Calculated properties

According to DFT-LDA, rhombohedral ordered Ba0.5Sr0.5ICl (space group R3m, rhombohedral) (remark: doubtful: it includes the strain energy of another functional's geometry) has a mixing enthalpy with respect to R-3m BaSrCl4 and R-3m BaSrI4 of 86.94 meV atom⁻¹.

At the r²SCAN+D3(BJ) level, monoclinic ordered TaWSe3Te0.5S0.5 (space group Cm, monoclinic) shows a volumetric mass density of 8.719 g/cm³, a ⟨dNN⟩ of 2.522 Å, an a of 11.77 Å, a unit-cell parameter b of 6.776 Å, a cell parameter along the c axis of 7.563 Å and a β angle of the conventional unit cell of 120.6 °.